NaCa2ScO4 (space group Cmmm)
functional: an optimally tuned hybrid
calculated band gap: 6.54 eV

TiSb2O5 (space group C2/c, no. 15)
functional: r2SCAN+rVV10
calculated band gap: 2.78 eV

LiCa7Lu2BiS4F16 (space group I4mm)
functional: r2SCAN+rVV10
calculated band gap: 0.49 eV

magnesium metaborate (space group I41/acd, no. 142)
functional: HSE
calculated band gap: 5.99 eV

MoInO4 (space group Cmmm, no. 65)
functional: r2SCAN+U
calculated band gap: 1.59 eV

AuNa2P (space group C2/c, no. 15)
functional: HSE
calculated band gap: 1.04 eV

PtNiS2Br2 (space group P-3m1, no. 164)
functional: HSE
calculated band gap: 1.42 eV

Sc2O3 (space group P-3m1)
functional: HSE
calculated band gap: 5.16 eV
experiment: Sc2O3 (Ia-3): band gap 6.0 eV (approximate)